Calculated properties

| Crystal | System | Theory | Remark | Result |
|---|---|---|---|---|
| bare W(110) | surface W atom (bonded to 10 W, and to S of the adsorbate; level with the adsorbate-free surface's top heavy atom; one of 2 alike) beside reacted SF6 (split into FS (on W) and 5 × F (on W)), coverage 0.88 per nm² | PBEsol ΔSCF on r2SCAN+rVV10 geometries | its lab check passed, but had no case like this; other products may be lower | BE(W 4f7/2) relative to the Fermi edge with single-line experimental calibration 31.21 eV; ΔE$_{B}$(W 4f7/2) relative to the substrate line -0.18 eV |
| bare NiSi(010), in the setting Pnma, whose b is the shortest axis | W atom (bonded to O and 4 Cl, and to Si and Ni of the surface) of intact adsorbed WOCl4, coverage 0.89 per nm² | r2SCAN ΔSCF on r2SCAN+rVV10 geometries | its lab check passed, but had no case like this; the thin slab distorts; the surface is metastable, as it has a lower form; its calibration, in a metal, may not carry over; at best metastable, as a reacted form is lower; less sure for a transition metal in a compound | BE(W 4f7/2) relative to the Fermi edge with single-line experimental calibration 32.66 eV |
| pristine C54 TiSi$_{2}$(001) | W atom (bonded to 6 C, and to Si of the surface) of intact adsorbed W(CO)6, θ = 0.64 nm⁻² | RPBE ΔSCF on r2SCAN+rVV10 geometries | its lab check passed, but had no case like this; the thin slab distorts; the surface is metastable, as it has a lower form; its calibration, in a metal, may not carry over; at best metastable, as a reacted form is lower; less sure for a transition metal in a compound | BE(W 4f7/2) relative to the Fermi edge with single-line experimental calibration 31.27 eV |
| a-HfO$_{2}$ between two W(110) contacts (6.2 extra O/nm²) | W atom (bonded to 14 W at 2.73 to 3.21 Å; 4.5 Å into the electrode from the electrode's outer plane) in a stack | LAK ΔSCF on r2SCAN geometries | atoms' shifts narrowly missed their lab check; one small model of the interface; the stack has a lower, rebuilt form | W 4f7/2 XPS peak position in binding energy (E$_{F}$ = 0, calibrated to one measured peak) 31.15 eV; ΔE$_{B}$(W 4f) relative to the mean line inside the electrode -0.01 eV |
| bare (111)-oriented rhodium surface | W atom (bonded to 6 F, and to Rh of the surface) of intact adsorbed WF6, θ = 1.01 nm⁻² | r2SCAN ΔSCF on r2SCAN+rVV10 geometries | its lab check passed, but had no case like this; its calibration, in a metal, may not carry over; less sure for a transition metal in a compound | BE(W 4f7/2) relative to the Fermi edge with single-line experimental calibration 34.34 eV |
| a-SiO$_{2}$ (4.1 OH/nm²) | W atom (in F5W; bonded to 5 F, and to O of the surface) of reacted WF6 (split into F5W (on O) and F (on Si)), θ = 0.69 nm⁻² | r2SCAN ΔSCF on r2SCAN+rVV10 geometries | its lab check passed, but had no case like this; one small patch, and a learned potential made the glass; the surface is metastable, as it has a lower form; its calibration, in a metal, may not carry over; other products may be lower; less sure, as electrons probably drifted into a level that the hole pulls down; functionals disagree widely; less sure for a transition metal in a compound | W 4f7/2 core-electron binding energy (CEBE) from the adsorbate-free substrate's vacuum level on a scale anchored to one measured line 44.20 eV |
| (111)-oriented CoSi$_{2}$ with a bare surface ending in the atomic planes Si, Co, Si | W atom (in Cl2W; bonded to 2 Cl, and to 4 Si and 3 Co of the surface) of reacted WCl5 (split into Cl2W (on Co and Si), 2 × Cl (on Si) and Cl (on Co and Si)), θ = 0.91 nm⁻² | r2SCAN ΔSCF on r2SCAN+rVV10 geometries | its lab check passed, but had no case like this; its calibration, in a metal, may not carry over; other products may be lower; less sure for a transition metal in a compound | BE(W 4f7/2) relative to the Fermi edge with single-line experimental calibration 31.44 eV |
| orthorhombic Hf0.5Zr0.5O2 between W(001) electrodes | W atom (bonded to 8 W at 2.55 to 3.27 Å and 2 Hf at 2.80 to 3.18 Å; in the electrode's outer plane that the polarization points towards) in a stack | r2SCAN ΔSCF | atoms' shifts narrowly missed their lab check; one small model of the interface | W 4f7/2 XPS peak position in binding energy (E$_{F}$ = 0, calibrated to one measured peak) 30.57 eV; ΔE$_{B}$(W 4f) relative to the mean line inside the electrode -0.40 eV |
| β-Si$_{3}$N$_{4}$(0001) (6.0 NH$_{2}$/nm², 6.0 NH/nm²) | W atom (in Cl4W; bonded to 4 Cl, and to N of the surface) of the adsorbed product of the step N-H* + WCl5 → N-WCl4* + HCl, θ = 0.67 nm⁻² | PBEsol ΔSCF on r2SCAN+rVV10 geometries | its lab check passed, but had no case like this; its calibration, in a metal, may not carry over; the product may have lower forms; about the mean of a spin-split line; less sure for a transition metal in a compound | W 4f7/2 core-electron binding energy (CEBE) from the adsorbate-free substrate's vacuum level on a scale anchored to one measured line 37.02 eV |
| bare (110)-oriented molybdenum surface | W atom (bonded to 6 F, and to Mo of the surface) of intact adsorbed WF6, θ = 0.89 nm⁻² | RPBE ΔSCF on r2SCAN+rVV10 geometries | its lab check passed, but had no case like this; partly dissociated, with a bond stretched by over 18%; its calibration, in a metal, may not carry over; at best metastable, as a reacted form is lower; less sure for a transition metal in a compound | BE(W 4f7/2) relative to the Fermi edge with single-line experimental calibration 33.42 eV |
| clean Si(100)-p(2×2) with buckled dimers | W atom (bonded to 6 C) of intact adsorbed W(CO)6, θ = 0.85 nm⁻² | r2SCAN ΔSCF on r2SCAN+rVV10 geometries | its lab check passed, but had no case like this; its calibration, in a metal, may not carry over; at best metastable, as a reacted form is lower; less sure for a transition metal in a compound | W 4f7/2 core-electron binding energy (CEBE) from the adsorbate-free substrate's vacuum level on a scale anchored to one measured line 36.75 eV |